{"compound": "X1-Lu₂SiO₅", "system": "gallium substitutional on silicon (Ga_Si), 1 of 4 replaced", "method": "WC", "remark": "doubtful: it includes the strain energy of another functional's geometry", "substitution energy [eV]": 5.2}
{"compound": "Hf₃ZrTiN₅", "space_group": "R3m", "system": "boron substitutional on nitrogen (B_N) (site 2 of 5), 1 of 20 replaced", "method": "PBEsol", "substitution energy [eV]": 2.4}
{"compound": "LaPdPb", "space_group": "P31m", "system": "tin substitutional on lead (Sn_Pb), 1 of 9 replaced", "method": "r²SCAN", "substitution energy [eV]": -0.4}
{"compound": "Ag₂ZnSiTe₄", "space_group": "I-42m", "system": "aluminum substitutional on silicon (Al_Si), 1 of 5 replaced", "method": "r²SCAN", "remark": "doubtful", "substitution energy [eV]": -1.2}
{"compound": "InBiO₄", "space_group": "P2/c", "system": "chlorine substitutional on oxygen (Cl_O) (next to 2 Bi and 1 In), 1 of 16 replaced", "method": "SevenNet-0 (machine-learned potential)", "substitution energy [eV]": 1.1}
{"compound": "A15 Ta₃Au", "system": "platinum substitutional on gold (Pt_Au), 1 of 8 replaced", "method": "AM05", "remark": "doubtful: it includes the strain energy of another functional's geometry", "substitution energy [eV]": -1.4}
{"compound": "wurtzite GaAs", "space_group": "P63mc", "system": "Cl substituting for As, 1 in 24", "method": "r²SCAN", "remark": "doubtful", "substitution energy [eV]": 1.9}
{"compound": "Zn3Ta2O8", "space_group": "C2/c", "system": "Co substituting for Ta, 1 in 4", "method": "r²SCAN+rVV10", "remark": "doubtful: it includes the strain energy of another functional's geometry", "substitution energy [eV]": 8.8}
{"compound": "FeMnAl₂", "space_group": "P4/mmm", "system": "zinc substitutional on iron (Zn_Fe), 1 of 8 replaced", "method": "PBEsol", "substitution energy [eV]": 0.8}
{"compound": "Ba₂LaTaO₆", "space_group": "R-3", "system": "iridium substitutional on tantalum (Ir_Ta), 1 of 4 replaced", "method": "SevenNet-0 (machine-learned potential)", "substitution energy [eV]": 7.8}
{"compound": "Al₅PAsSb₃", "space_group": "R3m", "system": "zinc substitutional on aluminum (Zn_Al) (next to 3 P and 1 Sb), 1 of 20 replaced", "method": "r²SCAN+rVV10", "substitution energy [eV]": 0.7}
{"compound": "cubic perovskite BaNbO₃", "space_group": "Pm-3m", "system": "yttrium substitutional on barium (Y_Ba), 1 of 8 replaced", "method": "optB88-vdW", "remark": "doubtful: it includes the strain energy of another functional's geometry", "substitution energy [eV]": 1.6}
{"compound": "Mg5AgZn2", "space_group": "Fmmm", "system": "Al substituting for Zn, 1 in 8", "method": "BEEF-vdW", "remark": "doubtful", "substitution energy [eV]": 0.5}
{"compound": "Nb2Tl5S4Br9", "space_group": "C2/m", "system": "Cd substituting for Tl (6-fold site), 1 in 10", "method": "MACE-MPA-0 (machine-learned potential)", "substitution energy [eV]": 0.4}
{"compound": "La₃MnAlS₇", "space_group": "P6₃", "system": "gallium substitutional on manganese (Ga_Mn), 1 of 4 replaced", "method": "HSE06", "remark": "not the ground state; doubtful: it includes the strain energy of another functional's geometry", "substitution energy [eV]": 2.9}
{"compound": "CuPN2", "space_group": "I-42d", "system": "Cl substituting for N, 1 in 16", "method": "r²SCAN", "substitution energy [eV]": 4.9}